Computed values

Sn2CdTe3 (space group P-3m1, No. 164), at the lattice parameters of Sn2GeTe3 / DFT-PBE (remark: doubtful) / density of states within about 0.2 eV of the Fermi level 0.113 states/eV per atom
Au4In3Sn (space group Pmm2, No. 25), -2.4% [001] uniaxial strain / PBE+D3 / density of states within about 0.2 eV of the Fermi level 0.325 states/eV per atom
Co2NiSi6 (space group P-3m1, No. 164), -3.6% biaxial strain parallel to (0001), zero out-of-plane strain / DFT-PBEsol / density of states within about 0.2 eV of the Fermi level 0.228 states/eV per atom / energy relative to the unstrained cell 49.56 meV/atom / mean in-plane stress, positive in tension -19.10 GPa
CaCdO2 (space group P4/mmm) / RPBE / density of states within about 0.2 eV of the Fermi level 0.083 states/eV per atom
CaCd (space group Pm-3m, No. 221), at the lattice parameters of SrCd / RPBE / density of states within about 0.2 eV of the Fermi level 0.840 states/eV per atom / mean Fermi velocity 6.215 10⁵ m/s
silver indium selenide (space group I4/mcm, No. 140) / RPBE (remark: doubtful) / density of states within about 0.2 eV of the Fermi level 0.023 states/eV per atom
YHfFe4 (space group F-43m, No. 216) / DFT-PBEsol / density of states within about 0.2 eV of the Fermi level 0.728 states/eV per atom / spin polarisation near the Fermi level 13.92 % / largest spin moment on one atom 1.761 μB
Pt (space group Fm-3m) / DFT-PBE / density of states within about 0.2 eV of the Fermi level 1.775 states/eV per atom / mean Fermi velocity 4.383 10⁵ m/s / shear modulus (Hill average) 58.70 GPa / Young's modulus (Hill average) 163.6 GPa / elastic constant C11 311.6 GPa / elastic constant C12 228.0 GPa; vs experiment: shear modulus = 61 GPa (polycrystal, 291 K, pure, cast), Young's modulus = 170 GPa (fcc), C11 = 347 GPa (cubic, single crystal, 298 K), C12 = 250.7 GPa (single crystal, 300 K)
Ba2InBi (space group Amm2, No. 38) / DFT (LDA) / density of states within about 0.2 eV of the Fermi level 0.646 states/eV per atom / mean Fermi velocity 3.080 10⁵ m/s
HfZr2Ti2N5 (space group I4/mmm, No. 139), -2.4% (110) biaxial strain / revPBE / density of states within about 0.2 eV of the Fermi level 0.395 states/eV per atom
CoCuAl4 (space group P4/mmm, No. 123), at the lattice parameters of IrCuAl4 / DFT (LDA) / density of states within about 0.2 eV of the Fermi level 0.530 states/eV per atom
fcc aluminum / DFT-PBEsol / density of states within about 0.2 eV of the Fermi level 0.384 states/eV per atom / mean Fermi velocity 14.93 10⁵ m/s / shear modulus (Hill average) 34.90 GPa / Young's modulus (Hill average) 91.82 GPa / elastic constant C11 122.0 GPa / elastic constant C12 63.47 GPa; vs experiment: shear modulus = 27 GPa (fcc), Young's modulus = 71 GPa (face-centered cubic), C11 = 107 GPa (fcc, single crystal), C12 = 62 GPa (fcc)
WSnS3Se (space group P3m1, No. 156), +2% (0001) biaxial strain / PBE+D3(BJ) / density of states within about 0.2 eV of the Fermi level 0.249 states/eV per atom / mean in-plane stress, positive in tension 2.303 GPa
Mg3CuO4 (space group Pm-3m, No. 221), -1% (001) biaxial strain / optB88-vdW / density of states within about 0.2 eV of the Fermi level 0.166 states/eV per atom
yttrium platinum bismuthide (space group P4_2/mmc, No. 131) / LDA (VWN) / density of states within about 0.2 eV of the Fermi level 0.532 states/eV per atom
FeCo2NiB4 (space group Pm, No. 6), -3% (100) biaxial strain / DFT-PBE / density of states within about 0.2 eV of the Fermi level 0.283 states/eV per atom / spin polarisation near the Fermi level -23.48 % / largest spin moment on one atom 0.309 μB / mean in-plane stress, positive in tension -15.42 GPa
Ge5C3 (space group P3m1), at 8 GPa / DFT (LDA) / density of states within about 0.2 eV of the Fermi level 0.297 states/eV per atom
ordered Ge0.4Sn0.6 (space group R-3m, No. 166) / r²SCAN+SOC (remark: doubtful) / density of states within about 0.2 eV of the Fermi level 0.031 states/eV per atom
Ta4VN5 (space group P-6m2, No. 187), +1.6% biaxial strain parallel to (0001), zero out-of-plane strain / DFT-r2SCAN / density of states within about 0.2 eV of the Fermi level 0.055 states/eV per atom / energy relative to the unstrained cell 13.72 meV/atom / mean in-plane stress, positive in tension 12.87 GPa
SiIn (space group Pm-3m, No. 221) / DFT-r2SCAN / density of states within about 0.2 eV of the Fermi level 0.490 states/eV per atom / mean Fermi velocity 13.56 10⁵ m/s
PbHgTe2 (space group R-3m) / rSCAN / density of states within about 0.2 eV of the Fermi level 0.308 states/eV per atom / mean Fermi velocity 6.080 10⁵ m/s
tungsten digermanide (space group I4/mmm, No. 139) / DFT-PBE / density of states within about 0.2 eV of the Fermi level 0.297 states/eV per atom / mean Fermi velocity 4.594 10⁵ m/s
Ag3Al5 (space group P4/mmm, No. 123) / DFT (LDA) / density of states within about 0.2 eV of the Fermi level 0.338 states/eV per atom
ThNi2Si2 (space group I4/mmm, No. 139) / DFT-r2SCAN / density of states within about 0.2 eV of the Fermi level 0.535 states/eV per atom
TaV3Si3Ge (space group Pm, No. 6) / vdW-DF-cx (remark: doubtful: the cells may differ in a second way, such as a distortion that only some of them made, so their differences needn't come from the stated change) / density of states within about 0.2 eV of the Fermi level 0.552 states/eV per atom
ZrAu2 (space group I4/mmm, No. 139) / SCAN / density of states within about 0.2 eV of the Fermi level 0.485 states/eV per atom / mean Fermi velocity 2.923 10⁵ m/s
ZrSnSe4 (space group P2/m, No. 10) / DFT (LDA) (remark: doubtful: the k-mesh, or the interpolation on it, may be too coarse) / density of states within about 0.2 eV of the Fermi level 0.262 states/eV per atom
hcp lithium (space group P6_3/mmc, No. 194), +1.8% [11-20]/[1-100] shear strain / RPBE / density of states within about 0.2 eV of the Fermi level 0.488 states/eV per atom / mean Fermi velocity 7.713 10⁵ m/s / energy relative to the unstrained cell 0.171 meV/atom / shear stress 0.127 GPa
LaGdV2O6 (space group P4/mmm, No. 123) / PBEsol+U (remark: not the ground state; doubtful) / density of states within about 0.2 eV of the Fermi level 0.627 states/eV per atom / spin polarisation near the Fermi level 49.34 % / largest spin moment on one atom 6.919 μB
Ti2CCl2 MXene / rVV10 / density of states within about 0.2 eV of the Fermi level 0.325 states/eV per atom
ordered Hf0.75Zr0.25 (space group Pmm2, No. 25), pressurized to 1 GPa / DFT (LDA) / density of states within about 0.2 eV of the Fermi level 0.827 states/eV per atom / mean Fermi velocity 3.203 10⁵ m/s
Sn6PbSi3 (space group Cm), -1.5% uniaxial strain along [100] / r²SCAN+D3(BJ) / density of states within about 0.2 eV of the Fermi level 0.019 states/eV per atom